In₃PtSc₄(110) slab (space group P4/mmm), 11.4 Å thick / AM05 / N(E) within ~0.2 eV of EF 0.755 states/eV per atom
Fe3Ir (space group Pmmn), (100) surface, 4.0 Å film / optB88-vdW / N(E) within ~0.2 eV of EF 1.717 states/eV per atom / spin polarization P close to the Fermi level -13.87 % / largest atomic spin magnetic moment 2.539 Bohr magnetons